First-principles data

formula & space group & system & method & result \\
\hline
Hf3ZrSe5Te3 & Pm, No. 6 & - & PBE+D3(BJ) & volume 26 Å^3/atom \\
ordered W0.5Mo0.5N & Imm2, No. 44 & +0.8% biaxial strain in the (010) plane & AM05 & density of states within about 0.2 eV of the Fermi energy 0.432 states/eV per atom \\